First-principles data

DFT-r2SCAN run on GeAs4Te7 [P-3m1] finished: optical dielectric constant = 56.31
DFT-r2SCAN run on Er2SnC (erbium tin carbide) [P63/mmc] finished: K_0 = 90 GPa
DFT-r2SCAN run on intermetallic Sr2PdGa3 [P-6m2] finished: density ρ = 5.38 g/cm³, energy relative to competing phases = 27 meV atom⁻¹, energy of cohesion = 3.34 eV per atom, density of states at the Fermi energy = 0.64 per eV per atom
DFT-HSE06 run on Na3HfNbSi3O12 [Cc] finished: volume per atom = 13.3 Å3/atom
DFT-r2SCAN run on intermetallic MnNi2In4 [P4/mmm], (201) facet finished: surface energy per unit area = 1.11 J/m²
Boltzmann equation in r2SCAN run on Ga5As3Te3 [Pmm2] finished: relative coherence contribution to the lattice thermal conductivity at 300 K (r2SCAN) = 0.96 %, mean fractional phonon linewidth ⟨Γ/ω⟩ at T = 300 K from r²SCAN = 0.7 %
r2SCAN+rVV10 run on CaHf(AsO4)2 [C2/m] finished: magnetization M = 0.00 μB/atom
r2SCAN, from the elastic constants run on ilmenite-type CuVO3 [R-3] finished: v_L (polycrystal) = 6.32 km s⁻¹, shear-wave speed in the polycrystal = 2.63 km s⁻¹, Debye temperature θ_D calculated from elastic constants = 388 K
DFT-r2SCAN run on enargite-type copper(I) tetrathiophosphate finished: magnetization M = 0.00 μB/atom
DFT-r2SCAN run on KBa2Nb3O9 (potassium barium niobium oxide) [P-3m1], (10-10) facet finished: surface energy per unit area = 1.31 J/m²
r2SCAN+rVV10 run on Cu2ZnSiSe3S [Cm] finished: calculated bandgap = 1.03 eV
r2SCAN+rVV10, with independent particles run on Hf3ZnO [Cmcm] finished: extinction coefficient κ of the film at a wavelength of 193 nm = 1.67, n_film(193 nm) = 1.73